Simulation summary

[CCSD(T)//ωB97X-D3(BJ)] the gas-phase dissociative electron attachment e⁻ + MoMeCl2 → MoMeCl⁻ + Cl (remark: not checked against measurements): thermochemical threshold at 0 K = 2.46 eV
[PBE0-D3(BJ)//ωB97X-D3(BJ)] H⁻ formation from gaseous ReH₃ by electron-induced ion-pair dissociation, leaving ReH₂⁺ (remark: not checked against measurements; a ground state's spin is unsure): thermochemical threshold at 0 K = 9.56 eV
[CCSD(T)//ωB97X-D3(BJ)] ion-pair process e⁻ + Rh(CO)(N₂) → [Rh(N₂)]⁻ + [CO]⁺ + e⁻ (gas phase) (remark: not checked against measurements; some of this molecule's thresholds have a large triples correction): thermochemical threshold at 0 K = 15.01 eV
[r²SCAN-D4//ωB97X-D3(BJ)] gas-phase dissociative electron attachment e⁻ + InMe2(NH3) → InMe(NH3) + CH3⁻ (remark: not checked against measurements): thermochemical threshold at 0 K = 1.36 eV
[B2GP-PLYP-D3(BJ)//ωB97X-D3(BJ)] the gas-phase dissociative electron attachment e⁻ + Si(tBu)Cl3 → SiCl3⁻ + tBu (remark: not checked against measurements): thermochemical threshold at 0 K = 0.79 eV
[r²SCAN-D4//ωB97X-D3(BJ)] Cl⁻ formation from gaseous WCl₂(OH) by electron-induced ion-pair dissociation, leaving WCl(OH)⁺ (remark: not checked against measurements): thermochemical threshold at 0 K = 8.24 eV
[ωB97M-V//ωB97X-D3(BJ)] the gas-phase dissociative electron attachment e⁻ + HfCp(NH2)2 → HfCp(NH2)⁻ + NH2 (remark: not checked against measurements): thermochemical threshold at 0 K = 4.13 eV
[ωB97M-V//ωB97X-D3(BJ)] gas-phase dissociative ionization e⁻ + Mo(NtBu)Br2 → MoBr2 + NtBu⁺ (rearranged) + 2 e⁻ (remark: not checked against measurements): thermochemical threshold at 0 K = 10.79 eV
[ωB97M-V//ωB97X-D3(BJ)] gas-phase dissociative ionization e⁻ + GaMe(NMe2) → Ga(NMe2) + CH3⁺ + 2 e⁻ (remark: not checked against measurements): thermochemical threshold at 0 K = 10.80 eV
[r²SCAN-D4//ωB97X-D3(BJ)] gas-phase negative ion formation via e⁻ + ZrFCl₂ → ZrFCl + Cl⁻ (remark: not checked against measurements): thermochemical threshold at 0 K = 1.78 eV
[CCSD(T)//ωB97X-D3(BJ)] the gas-phase dissociative electron attachment e⁻ + H2O2 → HO2 + H⁻, parent molecule: hydrogen peroxide (remark: not checked against measurements): thermochemical threshold at 0 K = 2.95 eV
[B2GP-PLYP-D3(BJ)//ωB97X-D3(BJ)] gas-phase ion-pair formation e⁻ + HfCp(NH2) → Hf(NH2)⁺ + Cp⁻ + e⁻ (remark: not checked against measurements): thermochemical threshold at 0 K = 8.85 eV